When indium thallium aluminum antimonide (In₃TlAl₂Sb₆) (#25) is calculated with PET-MAD-S 1.6 (machine-learned potential), the volume is 33.4 Å³/atom. When lanthanum yttrium scandium oxide (LaY₂Sc₃O₉) (#8) is calculated with PBE0, the calculated band gap is 5.64 eV. When InTe-II (+1.2% axial strain in the [111] direction) is calculated with r²SCAN-L, the density of states within about 0.2 eV of the Fermi level is 0.529 states/eV per atom, the mean Fermi velocity is 8.523 10⁵ m/s, the energy relative to the unstrained cell is 0.248 meV/atom and the uniaxial stress, positive in tension is 0.486 GPa. When intermetallic NbFe₄Co (#216) is calculated with DFT (LDA), the net magnetic moment is 1.18 μB/atom.